mBEEF run on MgBeO2 [Pmc21] finished: ΔE_mix vs. P63mc BeO and P63mc MgO = 81.75 meV/atom